DFT results

formula & space group & case & method & remark & mean in-plane stress, positive in tension [GPa] \\
\hline
rhombohedral SnGeSSe & R3m & (0001) biaxial strain, ε = +1.5% & DFT (PBEsol) & - & 1.302 \\
cubic Li & Im$\bar{3}$m & (111) biaxial strain, ε = -2.25% & MEAM (force field) & - & -0.320 \\
tetragonal Ga$_3$NP$_2$ & I$\bar{4}$m2 & +1.5% biaxial strain in (001), no Poisson relaxation & DFT (PBEsol) & doubtful & 3.260 \\
wurtzite GaN & P63mc & -0.75% biaxial strain in the (0001) plane & DFT (PBEsol) & doubtful & -3.163 \\
infinite-layer CaCuO$_2$ & - & (100) biaxial strain, ε = -1% & PBE+D3(BJ) & doubtful & -2.269 \\